Calculated properties

When CoPt3Te8 (C2/m, No. 12) is calculated with r2SCAN+rVV10, the elastic modulus c44 is 56.1 GPa, the elastic modulus c55 is 30.1 GPa, the elastic modulus c66 is 28.8 GPa, the elastic modulus c15 is 0.8 GPa, the elastic modulus c25 is -16.7 GPa and the elastic modulus c35 is 17.1 GPa. When SrAgZn2Ge (Imm2) is calculated with r2SCAN, the elastic modulus c11 is 124 GPa, the elastic modulus c12 is 18.1 GPa, the elastic modulus c13 is 50.2 GPa, the elastic modulus c22 is 121 GPa, the elastic modulus c23 is 43.6 GPa and the elastic modulus c33 is 105 GPa.